Q: What does transition-state theory on RPBE//r2SCAN+rVV10 give for the reaction AlCl2* → AlCl* + Cl* (decomposition of an adsorbed fragment; the group's Cl moves to a surface Si atom that is two bonds from its site, and its Al atom bonds to a surface Si atom that is three or more bonds from its site) at the two atoms of one dimer (Si-AlCl2 and Si-Cl) on Si(001) 2×1 surface without co-adsorbates (cell cross-section 2.36 nm² parallel to the surface) (remark: r2SCAN+rVV10 missed its lab check on barriers; the saddle may be that of another motion; the surface rearranged as it relaxed)?
A: The log10 of the rate constant in s⁻¹ from an intermediate at 400 °C is 10.7, the log10 of the rate constant in s⁻¹ from an intermediate at 600 °C is 11.2, the log10 of the rate constant in s⁻¹ from an intermediate at 800 °C is 11.5 and the log10 of the rate constant in s⁻¹ from an intermediate at 1000 °C is 11.7.